As2Te2Se (C2/m) was studied in r²SCAN+D4, where its rigidity modulus equals 15 GPa and its modulus of elasticity equals 37 GPa.